At the ωB97X-D3(BJ) level, gaseous InMe3(py)⁻ (doublet, anion of: trimethyl(pyridine)indium) shows a Hirshfeld charge on the In atom of 0.51 e, a Hirshfeld charge on each methyl ligand of -0.32 e, a Hirshfeld charge on the pyridine ligand of -0.57 e, a Hirshfeld spin population on the In atom of 0.01, a Hirshfeld spin population on each methyl ligand of 0 and a Hirshfeld spin population on the pyridine ligand of 0.98. At the ωB97X-D3(BJ) level, gaseous In(MeCp)Me2⁺ (doublet, cation of: dimethyl(methylcyclopentadienyl)indium) shows a Hirshfeld charge on the In atom of 0.70 e, a Hirshfeld charge on the methylcyclopentadienyl ligand of 0.40 e, a least positive Hirshfeld charge on one methyl ligand of -0.06 e, a most positive Hirshfeld charge on one methyl ligand of -0.05 e, a Hirshfeld spin population on the In atom of 0.03 and a Hirshfeld spin population on the methylcyclopentadienyl ligand of 0.93.